hexagonal Sc4SnC2Bi in P-6m2, #187 by DFT (r2SCAN) → L* value 78, a* (CIELAB colour) 0.00, CIELAB yellow-blue coordinate b* 9, CIELAB chroma 9
tetragonal SrRhGeSi2 in I4mm, #107 by DFT (r2SCAN) → L* value 78, a* (CIELAB colour) 6, CIELAB yellow-blue coordinate b* 8, CIELAB chroma 10
monoclinic LaIrC2 in Cc, #9 by DFT (r2SCAN) → L* value 72, a* (CIELAB colour) 5, CIELAB yellow-blue coordinate b* 3, CIELAB chroma 6
Fe12As5 in R32 by DFT (r2SCAN) → L* value 78, a* (CIELAB colour) 2, CIELAB yellow-blue coordinate b* 3, CIELAB chroma 4
orthorhombic SrNi5Si3 in Cmcm, #63 by DFT (r2SCAN) → L* value 80, a* (CIELAB colour) 1, CIELAB yellow-blue coordinate b* 6, CIELAB chroma 6
Mo3PdN in Pm-3m by DFT (r2SCAN) → L* value 82, a* (CIELAB colour) -2, CIELAB yellow-blue coordinate b* -4, CIELAB chroma 4
monoclinic PtAgZn4 in C2/m, #12 by DFT (r2SCAN) → L* value 84, a* (CIELAB colour) -1, CIELAB yellow-blue coordinate b* 7, CIELAB chroma 7
La4Pd3Ga in Pmm2 by DFT (r2SCAN) → L* value 76, a* (CIELAB colour) 1, CIELAB yellow-blue coordinate b* 6, CIELAB chroma 6
tetragonal Zr12PdZn3 in P4/mmm, #123 by DFT (r2SCAN) → L* value 83, a* (CIELAB colour) 0.00, CIELAB yellow-blue coordinate b* 8, CIELAB chroma 8
orthorhombic Ba2RhPdBi4 in Amm2, #38 by r2SCAN+rVV10 → L* value 73, a* (CIELAB colour) 3, CIELAB yellow-blue coordinate b* 3, CIELAB chroma 4
Y2AgO2 in I4/mmm by DFT (r2SCAN) → L* value 56, a* (CIELAB colour) 10, CIELAB yellow-blue coordinate b* -7, CIELAB chroma 12
tetragonal ScZr2AuN in P4/mmm, #123 by DFT (r2SCAN) → L* value 77, a* (CIELAB colour) 1, CIELAB yellow-blue coordinate b* -6, CIELAB chroma 7